Simulation summary

monoclinic Pt$_5$Ni$_4$ (C2/m) by r2SCAN → density of states within about 0.2 eV of the Fermi energy 1.085 states/eV per atom, spin polarization ratio near the Fermi energy -65.30 %, largest on-site spin moment 0.942 Bohr magnetons
MnNiSeS (Pmm2) by HSE06 → density of states within about 0.2 eV of the Fermi energy 0.251 states/eV per atom, ⟨v$_F$⟩ 6.997 10⁵ m/s